ErVO4 [I41/a], interstitial Br
functional: the study of a defect (r2SCAN, against HSE06's band edges, with one trapped carrier's self-interaction removed)
defect formation energy for a midgap Fermi level, minimized over the allowed atomic chemical potentials: 6.63 eV
midgap interstitial formation energy E_form relative to the elemental phase: 5.55 eV

O₆Si₂Sn [No. 15], F interstitial
functional: the study of a defect (r2SCAN, against HSE06's band edges, with one trapped carrier's self-interaction removed)
defect formation energy for a midgap Fermi level, minimized over the allowed atomic chemical potentials: 2.34 eV
midgap interstitial formation energy E_form relative to the elemental phase: -0.20 eV